Computed values

| compound | case | theory | remark | result |
|---|---|---|---|---|
| monoclinic ZrO2 | defect pair of yttrium on the zirconium site and yttrium on the zirconium site, charge 0, atom: O with 1 O at 1.49 Å, 1 Zr at 2.21 Å and 1 Y at 2.23 Å, 2.2 Å from the defect | DFT-r2SCAN | - | ground-state q_Bader(O) -0.74 e; shift in the QTAIM atomic charge of O from its value in the defect-free crystal 0.56 e |
| bare (001) surface of monoclinic HfO2 | O atom (in C3H7O; bonded to C, and to Hf of the surface; accepting an H bond from O) of reacted iPrOH (split into C3H7O (on Hf) and H (on O)), adsorbed at a surface density of 0.95 × 10¹⁴ per cm² | r2SCAN on r2SCAN+rVV10 geometries | the surface is metastable, as it has a lower form; other products may be lower | Bader atomic charge q(O) in the electronic ground state -1.23 e; Bader charge on O in the core-hole state, including the charge of the hole -0.72 e; Bader electrons gained by the adsorbate upon core-hole creation (overestimates the charge transfer) 0.28 |